P-6m2 MoP(10-10) on P4/nmm BaHI(001) was studied in r2SCAN+rVV10, where its shortest nearest-neighbor distance across the interface equals 3.36 Å and its interface dipole (ID) equals 0.201 eV.
the AuZn(110) (Pm-3m)/AlSb(110) (F-43m) interface was studied in r2SCAN+rVV10, where its shortest nearest-neighbor distance across the interface equals 2.52 Å and its interface dipole (ID) equals 0.517 eV.